Calculated properties

| formula | symmetry | system | functional | remark | result |
|---|---|---|---|---|---|
| zinc blende AlP | - | Er incorporated on the Al sublattice (ErAl) | r²SCAN | this charge state isn't settled | shortest Er–P bond length, q = +1 2.62 Å; distance of the Er atom from the lattice site, charge +1 0.48 Å |
| bare ZrN(100) surface | - | ordered monolayer of the phosphonic acid C8H19O3P (R-PO(OH)2 → RPO3H* + ½ H2, R = octyl), 3.82 molecules/nm², 2 per cell | optB88-vdW on rev-vdW-DF2 geometries | this kind of calculation missed its lab check; such changes were mostly too negative; noisy by about 0.05 eV | work function difference (coated minus uncoated) 0.30 eV |
| reaction ScCp2Cl* → ScCpCl* + (Cp)* on Al/Sc-terminated Al3Sc(111) precovered with 10.3 Sc per nm² | - | A = 2.03 nm² | rev-vdW-DF2 | this method missed its lab check on clean surfaces' barriers; the program warned about an electronic state; an adsorbed state may be short-lived; it may split as it lands; DFT didn't follow the whole path | Ea from the adsorbed reactant 0.40 eV |
| wurtzite AlN | #186 | Hf–B defect pair (HfAl–BAl), charge 0, spin 1/2, about C1 symmetry, nucleus: Al with 4 N at 1.88 to 1.95 Å, 2.87 Å from the atom with the most spin | r2SCAN on HSE06 geometries | the sign means little, as η is near 1 | quadrupole coupling constant CQ(²⁷Al) 3.83 MHz |
| 4H-SiC(0001), with one H on each top Si atom | - | etch step (*C)SiH3 + *Si-H → *C-*Si + SiH4(g), where the two that stay were already bonded before the step (SiH4 leaving, with a neighbour's H; once the site has reacted with 2 H2), 0.98 nm² cell | rev-vdW-DF2//r2SCAN+rVV10 | r2SCAN+rVV10 missed its lab check on barriers; on the hexagonally stacked one of this polytype's two terraces | Ea 1.16 eV; overall Ea (max. rise from any state to a later one, incl. desorption) 1.16 eV |
| reaction AlH(N(CH3)2)2* → AlH(N(CH3)2)* + N(CH3)2* on Al-terminated NiAl(100) | - | - | r2SCAN+rVV10//rev-vdW-DF2 | this method puts whole depositions too far uphill | ΔrE for separately adsorbed species 0.00 eV |
| Ge_Hf substitutional defect in amorphous Hf₄₁Si₁₁N₄₈ | - | mean value over the sites sampled | PBEsol on r2SCAN geometries | not checked against measurements; a learned potential made the glass; some hops end in hardly any well; sites were chosen for an easy hop of the host's atom | vacancy exchange barrier with a neighboring Hf vacancy 0.62 eV |
| Ir | #225 | randomly distributed Sb_Ir substitutional defects, defect-to-lattice-site ratio 2.9:100 | r2SCAN on PBEsol geometries | - | DOS at EF 0.85 states/(eV atom) |
| ruthenium silicide RuSi | #221 | interstitial Na atom (Naᵢ) | optB86b-vdW on r2SCAN geometries | not checked against measurements; it pushes an atom of Si off its site | solution energy of Na relative to bulk Na 7.10 eV |
| amorphous In-Ga-Zn oxide (In:Ga:Zn = 1:4:1) | - | O atom (neighbours Zn at 1.93 Å (which has 5 O), Zn at 1.95 Å (4 O), Ga at 2.05 Å (5 O), In at 2.47 Å (4 O); 3.47 Å from the defect) at an O vacancy (charge 0; the missing O was bonded to 1 In, 1 Ga and 1 Zn; nearest metals Ga at 1.5 Å, In at 1.8 Å, Zn at 2.5 Å, Ga at 3.3 Å and Ga at 3.5 Å), 1 eV broadening, energy scale calibrated to ZnO's measured peak | r2SCAN with a full core hole | such values missed their lab check; a learned potential made the glass | O K-edge absorption onset at a cross section of 0.25 Mb 531.88 eV; centroid energy of the O K-edge absorption spectrum between 528 and 548 eV 538.49 eV; position of the 1st of 3 absorption peaks at the O K edge 534.9 eV; energy of the 2nd of 3 peaks in the O K-edge XANES 538.0 eV; E_peak (O K-edge absorption, peak 3 of 3) 546.6 eV |
| pristine Ta(110) | - | band of the skeletal bend at CH bonded to two C and two Ta (mixed with the skeletal bend at Ta bonded to two C and 10 Ta; the higher in wavenumber of 2 such; one mode per cell) at the reacting site after the step RuCp2 → Ru(C5H5)* + C5H5*, simulation cell of 1.2 nm² | r2SCAN+rVV10 | the product may have lower forms | contribution of the assigned motion to the band 53 % |
| clean aluminum (111) surface | - | ordered monolayer of the phosphonic acid C11H26NO3P (R-PO(OH)2 → RPO3H* + ½ H2, R = 11-aminoundecyl), 3.63 molecules/nm², 1 per cell | rev-vdW-DF2 | this kind of calculation missed its lab check | height of the monolayer's topmost atom above that of the uncoated surface, excluding hydrogen atoms 12.5 Å |
| the gas-phase oxidative addition IrH(PF3)3 + H2O → IrH2(OH)(PF3)3 | - | - | ωB97X-D3(BJ) | - | Hirshfeld partial charge on the Ir atom of the first reactant -0.23 e; length of the reacting O–H bond in the second reactant 0.96 Å; Mayer's bond order for the reacting oxygen-hydrogen bond in the second-listed reactant 1.00; q(O) (Hirshfeld, second reactant) -0.33 e |
| amorphous Ga-Zn oxide (Ga:Zn = 1:5) | - | O atom (of a hydroxyl; neighbours Zn at 2.01 Å (which has 4 O), Zn at 2.05 Å (4 O), Zn at 2.16 Å (4 O); H at 1.002 Å; 1.0 Å from the defect) at interstitial H (charge +1; as a hydroxyl; nearest metals Zn at 2.3 Å, Zn at 2.3 Å, Zn at 2.4 Å, Zn at 2.6 Å and Zn at 2.9 Å) | r2SCAN with a full core hole | such values missed their lab check; a learned potential made the glass | change in oxygen K-edge X-ray absorption onset energy from that of the same atom without the defect 1.61 eV; O K-edge absorption centroid shift relative to the same atom without the defect 1.05 eV |
| gas-phase abstraction Ru(cymene)(chd) + OH → Ru(cyclo[CH2CHCHCHCHCH])(cymene) + H2O | - | chd: 1,3-cyclohexadiene, cymene: p-cymene | ωB97X-D3(BJ) | - | entropy change from separated reactants to the transition state on the doublet potential energy surface at 298 K and 1 bar -132.2 J/(mol K); ZPE contribution to ΔH‡ relative to the separated reactants on the doublet surface 1.3 kJ/mol |
| Rh | #225 | F adatom on the (111) surface, unreconstructed vicinal (332) surface, close-packed B-type steps (triangular microfacet), terrace width 12.3 Å, one F atom per 8.0 Å of step length | r2SCAN+rVV10 on rescaled PBEsol geometries | this method missed its lab check; run without spin, though the metal is nearly magnetic | terrace-to-step segregation energy (lowest-energy site on each, positive for enrichment at steps) 0.31 eV; shift in step-edge energy per unit length for terrace-to-step transfer of fluorine -39 meV/Å; log10 of the step-to-terrace site occupancy ratio (most stable site of each, dilute Boltzmann estimate at 25 °C) 5.3; log10 of the step-to-terrace site occupancy ratio (most stable site of each, dilute Boltzmann estimate at 200 °C) 3.3; log10 of the step-to-terrace site occupancy ratio (most stable site of each, dilute Boltzmann estimate at 400 °C) 2.3 |